Simulation summary

LDA+U gives the (11-20) surface of Ta2VO6 [P-31m] (10.3 Å film) a largest on-site spin moment of 2.664 μ_B.
PBEsol gives Bi2AuSr (100) [#129] (4.7 Å film) a theoretical energy band gap of 0.00 eV.
HSE06 predicts that Co2HfSc (110) [#123] (6.6 Å film) has a theoretical energy band gap of 0.00 eV.
HSE06 gives neutral Sc_{Ga} in Ga2Sc6O [#225] (36-atom cell, from the pure elements) (remark: doubtful: it includes the strain energy of another functional's geometry) an energy of formation of 2.03 eV.
r²SCAN predicts that Sn4PtIrSr2 [#38] has a ΔE_f of -0.70 eV per atom.
MACE-MPA-0+D3(BJ) (machine-learned potential) predicts that Hg3ZnCd4Se4Te4 [#8] has an incompressibility of 41 GPa.
HSE06 predicts that Cu3Si2 (0001) [#166] (9.8 Å film) has a theoretical energy band gap of 0.00 eV.
PBEsol predicts that Zr_{Ti} in TiCoInS3 [#11] (1 in 6) has an a-axis lattice constant of 8.188 Å, a lattice parameter b of 3.440 Å, a lattice constant c of 8.661 Å, an average of the 8 shortest interatomic distances from the doping site of 2.622 Å and a relative change in volume per atom of 1.525 %.